Calculated properties

According to MS-B86bl, Pt8V (space group I4/mmm, no. 139) has an electronic density of states near the Fermi level (within about 0.4 eV) of 0.999 states/eV per atom.